First-principles data

crystal  system  method  remark  O 1s BE shift (initial state only) vs. mean O BE of the defect-free film [eV]  initial-state ΔBE(O 1s) vs. the same atom without the defect [eV]
InGaZnO<sub>4</sub> in a low-density amorphous state at 4.75 g/cm³  O atom (bonded to 1 In and 3 Zn; 3.37 Å from the defect) at an O vacancy holding one H (charge +1; as H on metal; the missing O was bonded to 3 In; nearest metals In at 1.9 Å, In at 2.1 Å, In at 2.1 Å, Zn at 3.2 Å and Zn at 3.4 Å)  DFT-r2SCAN  not checked against measurements; a learned potential made the glass; without the cell's charged background, about 0.2 eV higher per unit of positive charge; with the core hole its sign may differ  0.68  0.28